Simulation summary

## amorphous In-Ga oxide (In:Ga = 1:5), Ga atom (bonded to 4 O; 3.98 Å from the defect) at an O vacancy holding one H (charge -1; as H on metal; the missing O was bonded to 1 In and 2 Ga; nearest metals Ga at 1.8 Å, In at 2.1 Å, Ga at 2.1 Å, Ga at 3.4 Å and Ga at 3.6 Å)
DFT-r2SCAN results
remark: not checked against measurements; a learned potential made the glass; metals trap two of the electrons, and in HSE06 such forms are almost never as stable as charge +1; without the cell's charged background, about 0.2 eV higher per unit of positive charge; with the core hole its sign may differ
Ga 1s binding energy shift in the initial-state approximation, relative to the Ga mean in the pristine film: -0.48 eV
defect-induced initial-state shift in the Ga 1s binding energy of the same atom: 0.02 eV